Computed values

## AlN(10-10) passivated with one NH2 group on every outermost Al and one H atom on every outermost N, band of the Al-N stretch of NH2 bonded to Al and Mo (mixed with the rock of NH2 bonded to Al and Mo; wag of NH2 bonded to Al; one mode per cell) at the reacting site after the step N-H* + MoO2Cl2 → N-MoO2Cl* + HCl, in-plane cell area of 0.9 nm²
r2SCAN+rVV10 results
remark: the product may have lower forms
average length of the stretching bonds: 1.901 angstrom
bond-projected interatomic force constant in Cartesian coordinates: 10.2 eV/Å²
relative contribution of the named vibration to the band: 29 %